Ga dangling bond (back-bonds to two As and one O) near Al2O3 on In0.5Ga0.5As(001) with a cation-terminated surface, 0.3 Å deep in In0.5Ga0.5As, measured from interface 2, its cation-terminated (001) bottom face adjoining Al2O3 by HSE06 (remark: one site in one model; one charge is only metastable; this method failed its lab check on Si and SiC) → (+1/0) charge transition level above the VBM of In0.5Ga0.5As 1.17 eV, E_CBM(In0.5Ga0.5As) − ε(+1/0) -0.65 eV, (+1/0) charge transition level above the VBM of amorphous Al2O3 3.10 eV, energy from the +1/0 transition level up to the amorphous Al2O3 CBM 2.34 eV
layered hexagonal (held flat) Al0.83Sc0.17N with Lu on 12.5% of the cation sites, stress-free, one quasi-random Al34Sc8Lu6N48 cell by HSE06 on r2SCAN+rVV10 geometries (remark: this method missed its lab check) → calculated energy gap (counting any defect levels) 2.98 eV
low-density amorphous InGaZnO4 (5.53 g/cm³), In atom (bonded to 5 O at 2.04 to 2.39 Å), sample 5, generated by quenching, no defect introduced by LAK on r2SCAN geometries (remark: such values missed their lab check, which had only other elements; a learned potential made the glass) → quadrupole coupling constant C_Q of ¹¹⁵In 288 MHz
e + Si(CF3)F2 → F + Si(CF3)F+ + 2e (dissociative ionization, gas phase) by B2GP-PLYP-D3(BJ)//ωB97X-D3(BJ) (remark: not checked against measurements) → thermochemical threshold at 0 K 14.73 eV
alpha-quartz silica [P3221], pair made of nitrogen at the oxygen position and gallium at the silicon position, charge +1, spin 1/2, about C1 symmetry, nucleus: O with 2 Si at 1.58 to 1.61 Å, 3.55 Å from the atom with the most spin by PBEsol on HSE06 geometries → a_iso(¹⁷O) -1.02 MHz, ¹⁷O dipolar hyperfine coupling T (A∥ = a_iso + 2T) -2.79 MHz, ¹⁷O NQCC -4.93 MHz, integrated spin magnetization in the atom's Voronoi volume 0.015 electrons
Ag occupying Si sites at the (011) twin plane in C54 TiSi2, 3.53 solute atoms per nm², with a the shortest axis and c the longest by LAK + Landauer transport (remark: the same calculation in r2SCAN missed its lab check on pure metals' clean boundaries; may not be converged) → solute contribution to the specific grain boundary resistance 1.05 fΩ m², areal resistance 1.87 fΩ m², average probability of electron reflection 53.5 %, Landauer conductance per unit area 0.2862 ×10¹⁵ S/m²
CH3CCH adsorbed on N/Ti-terminated TiN(100) by rev-vdW-DF2 → zero-point energy change on adsorption (ΔZPE) 0.06 eV, Bader net charge Q_ads -0.25 e, work function shift on adsorption at 1 adsorbate per 1.07 nm² 0.07 eV, highest harmonic wavenumber of the adsorbate 2952 cm-1
bare molybdenum(110), phenol adsorbed, 1.12 nm² of surface per supercell by transition-state theory on rev-vdW-DF2//r2SCAN+rVV10 (remark: this method missed its lab check on desorption) → Arrhenius parameter Ea of molecular desorption at 250 °C 2.71 eV, log10 of the rate constant for non-dissociative desorption in s⁻¹ at 150 °C -13.6, log10 of the rate constant for non-dissociative desorption in s⁻¹ at 250 °C -7.4, log10 of the rate constant for non-dissociative desorption in s⁻¹ at 350 °C -3.3, log10 of the rate constant for non-dissociative desorption in s⁻¹ at 450 °C -0.3